Calculated properties

With harmonic transition-state theory on rev-vdW-DF2, we obtain for the decomposition of chemisorbed or physisorbed Hf(NH3)Br3 to surface-bound Hf(NH3)Br2 and Br on Hf/N-terminated HfN(100) (remark: this method missed its lab check on barriers) a log10 of the forward rate constant in s⁻¹ (200 °C) of 9.0, a log10 of the forward rate constant in s⁻¹ (300 °C) of 9.6, a log10 of the forward rate constant in s⁻¹ (400 °C) of 10.1 and a log10 of the backward rate constant in s⁻¹ (300 °C, per site at unit coverages) of 9.5.

Calculations on the reaction CoCp(CO)2 → Co(C5H5)(CO)* + CO (neutral ligand's displacement) on α-Al2O3(0001), hydroxylated, 15.3 bridging OH groups/nm² (1.37 nm² cell) with transition-state theory on r²SCAN+rVV10 (remark: not checked against measurements; a spin crossing wasn't calculated; a structure isn't fully relaxed; its electronic state is in doubt) yield a log10 of the rate constant of crossing the barrier in s⁻¹ (from the adsorbed state, 300 °C) of -1.8 and a log10 of the rate constant of crossing the barrier in s⁻¹ (from the adsorbed state, 400 °C) of 0.5.

Calculations on a C atom (bonded to 3 H and Si; one of 3 alike) of intact adsorbed SiMe3(OH) on bare Si(100) in the p(2×2) buckled-dimer reconstruction (coverage 0.85 per nm²) with PBEsol ΔSCF on r²SCAN+rVV10 geometries (remark: not checked against measurements; at best metastable, as a reacted form is lower) yield a core-level C 1s binding-energy shift (relative to C bonded to 3 H and Si in gaseous SiMe3(OH)) of -0.16 eV.

With r2SCAN, we obtain for the point defect Ru_i in cubic C (Fd-3m) (in the lowest form on its migration path) (remark: a rival form or path lies close; this method missed its lab check) a lowest principal value of the elastic dipole (positive if it expands the crystal) (charge 0) of 44.7 eV, a middle principal value of the elastic dipole (positive if it expands the crystal) (charge 0) of 49.3 eV and a highest principal value of the elastic dipole (positive if it expands the crystal) (charge 0) of 96.0 eV.

With HSE06-D3(BJ)//r²SCAN+rVV10, we obtain for the reaction Si-O-H* + SiCl4 → Si-O-SiCl3* + HCl (next cycle's ligand exchange; following O-H* + SiCl4 → O-SiCl3* + HCl and then O-SiCl3* + H2O → O-SiCl2(OH)* + HCl and then O-SiCl2(OH)* + H2O → O-SiCl(OH)2* + HCl and then O-SiCl(OH)2* + H2O → O-Si(OH)3* + HCl; the grafted Si is bonded to one O of the surface) on (101) face of α-cristobalite (SiO2) bearing 4.9 single silanols (≡Si–OH) per square nanometre (1.63 nm² cell) (remark: r2SCAN+rVV10 missed its lab check on barriers; a higher saddle may lie on the way) an activation barrier (from the adsorbed state) of 0.92 eV, a transition-state energy (relative to the separated reactants) of 0.38 eV, a reverse barrier (from the adsorbed products) of 1.00 eV and an overall barrier (largest rise from any state to a later one, desorption included) of 0.92 eV.

Calculations on carbon interfacial diffusion at the coincidence-lattice interface of Cu(111) against Ru(0001) (matched at 13:12 surface cells, rotated by 16.1°, Ru strained by -2.7% and -2.7%) with PBEsol (remark: the same calculation in r2SCAN missed its lab check; an idealized interface) yield a migration barrier of the interstitial C (along [-101]) of 1.08 eV and a migration barrier of the interstitial C (along [1-21]) of 1.08 eV.

Calculations on a nearest-neighbor Si_Hf–Si_Hf pair in monoclinic HfO2 (charge +1, spin 1/2, about C1 symmetry) with HSE06 yield a net spin on all the Hf atoms of -0.02 electrons, a net spin on all the O atoms of 1.03 electrons and a net spin on all the Si atoms of -0.01 electrons.

With B3LYP-D4/C-PCM, we obtain for the combined attack of H3PO4(aq) and H3O⁺(aq) that cleaves the Si–N bond in silicon nitride modeled as the cluster Si(NH2)3-NH2 (3 further explicit waters, etchant at 1 mol/L, its parts already together, associative path) (remark: this method missed its lab check; ωB97M-V's Si-N barriers are far below those from measured etch rates) a Gibbs energy rise at 25 °C (between the two points that set ωB97M-V's barrier) of 54.7 kJ/mol.

Calculations on Al(C2H5)Cp adsorbed on Al-terminated D023-ZrAl3(110) with RPBE//rev-vdW-DF2 (remark: the same calculation in rev-vdW-DF2 missed its lab check; some starts fell apart, so it may be short-lived) yield a formation energy (against Al(s), CH4(g) and H2(g)) of 7.87 eV.

Calculations on an O vacancy decorated with H and F near the interface of amorphous SiO2 on amorphous InGaZnO4 (0.3 Å into the amorphous SiO2 from interface 1) with r2SCAN (remark: one site in one model; a nearby site is lower; a lower state of another sort isn't counted; not checked against measurements) yield a binding energy (positive if bound) relative to a free H atom and a free F atom (charge +2 before and after) of 9.16 eV, a binding energy (positive if bound) relative to a free H atom and a free F atom (Fermi level at the VBM of amorphous InGaZnO4) of 9.16 eV, a binding energy (positive if bound) relative to a free H atom and a free F atom (Fermi level at mid-gap of amorphous InGaZnO4) of 9.16 eV and a binding energy (positive if bound) relative to a free H atom and a free F atom (Fermi level at the CBM of amorphous InGaZnO4) of 9.16 eV.

Calculations on the oxidation of the Si-Si bond of Si(OH)2-Si by H2O2 with HF in water, on an edge of a ten-atom silicon cage capped with H as on a (100) face (cluster model) (3 further explicit waters, etchant at 1 mol/L, its parts already together, multistep oxidation) with r²SCAN-D4/SMD//B3LYP-D4 (remark: this method missed its lab check) yield a Gibbs energy barrier at 25 °C (largest rise from the reactants or any minimum reached first) of 57.7 kJ/mol and a log10 of the Eyring rate per bond in s⁻¹ (25 °C, 1 mol/L of preassociated etchant) of 2.7.

With a mean-field microkinetic model on optB88-vdW//rev-vdW-DF2 (worse than guessing on published processes), we obtain for thermal atomic layer deposition of iridium on Ir(100) from alternating pulses of Ir(hfac)(CO)2 and NH3 (doses: 10 Pa for 2 s then 100 Pa for 10 s, with 5 s purges, hfac: hexafluoroacetylacetonate) (remark: this model missed its lab check; the model has no sink for the precursor's carbon, so any that stays limits growth; self-limited growth) a net Ir growth per cycle (400 °C) of 1.4 atoms/nm².

With PBEsol with a finer k-mesh on r²SCAN+rVV10 geometries, we obtain for an MFM capacitor at 0 V (ferroelectric: Pca21 Hf0.5Zr0.5O2 (001), both electrodes: Nb (001)) (8 cation planes thick, ordered alloy, bcc Nb strained to fit the film, abrupt single-domain model, polarization counted from cubic fluorite) (remark: the same calculation in r2SCAN+rVV10 missed its lab check; includes any change in the interface's bonding) a change in the electron barrier on polarization switching (pointing away from the electrode minus toward it) of 0.27 eV.

With r2SCAN, we obtain for an O atom (bonded to 3 Ga; 3.48 Å from the defect) at an O vacancy holding two H (charge 0; as two H on metals; the missing O was bonded to 1 Ga and 3 Zn; nearest metals Zn at 1.7 Å, Zn at 2.0 Å, Ga at 2.3 Å, Zn at 2.9 Å and Ga at 3.2 Å) in amorphous In-Ga-Zn oxide (In:Ga:Zn = 1:3:2) (remark: such values missed their lab check; a learned potential made the glass) a quadrupole coupling C_Q of ¹⁷O of 5.70 MHz and a field-gradient asymmetry η of 0.14.

Calculations on an In atom (bonded to 5 O; 3.56 Å from the defect) at interstitial H (charge +1; as a hydroxyl; nearest metals In at 2.6 Å, In at 2.6 Å, In at 3.0 Å, In at 3.4 Å and In at 3.4 Å) in amorphous In-Ga-O with In:Ga = 1:1 with HSE06 on r²SCAN geometries (remark: such values missed their lab check, which had only other elements; a learned potential made the glass) yield a quadrupole coupling C_Q of ¹¹⁵In of 199 MHz.

With optB88-vdW//rev-vdW-DF2, we obtain for CH3NC(CH3)NCH2 on Cu(111) (remark: the same calculation in rev-vdW-DF2 missed its lab check) an adsorption energy (negative if bound) of -1.55 eV and a formation energy (against CH4(g), NH3(g) and H2(g)) of 4.47 eV.